Simulation summary

According to r²SCAN, ordered Ba0.5Sr0.5ZnO2 [Amm2] has a volume of 14.6 Å3/atom.
At the r2SCAN+rVV10 level, NbRbS2 [P-6m2] shows a volume of 20.9 Å3/atom.
According to r²SCAN, Al3ZrHf4C7 [P3m1] has a volume of 12.2 Å3/atom.
According to r²SCAN, Si3Te5S [P2_1/c] has a volume of 32.9 Å3/atom.
According to r²SCAN, DyFe2B6 [Immm] has a volume of 8.9 Å3/atom.
At the r²SCAN level, Be3Si2O7 [P2_1] shows a volume of 9.0 Å3/atom.
According to GGA-PBEsol, Rb20Ge5O4 [I222] has a volume of 56.6 Å3/atom.
According to r²SCAN, NiScAs [F-43m] has a volume of 16.2 Å3/atom.
According to r²SCAN, CrH [Fm-3m] (no spin) has a volume of 6.6 Å3/atom.
According to r²SCAN, La5Sr4C18 [C2/c] has a volume of 18.0 Å3/atom.
At the SCAN level, Ir2Rh2BaSi4 [C2/m] shows a volume of 17.3 Å3/atom.
According to r2SCANh, InTl3Sb2Te2Se4 [P-3m1] has a volume of 29.9 Å3/atom.